Calculated properties

Compound, Space group, Theory, Phonon frequency ω of the strongest Raman-active mode with ω > 50 cm⁻¹ [cm⁻¹], dS/dΩ of the strongest Raman line with ω > 50 cm⁻¹ [10⁻⁹ per cm and steradian], Combined scattering efficiency of all Raman peaks above 50 cm⁻¹ (longitudinal optical phonons omitted) [10⁻⁹ per cm and steradian], Integrated intensity of the strongest Raman peak relative to the total above 50 cm⁻¹ (LO modes excluded) [%], ω_max(Γ) without LO-TO splitting [cm⁻¹]
Cs₂ZrSeCl₄, P4mm, r2SCAN, 76, 2088.1, 7494.9, 28, 282
LaIrS₆ (lanthanum iridium sulfide), R3̄, PBEsol, 448, 6772.2, 18347.1, 37, 467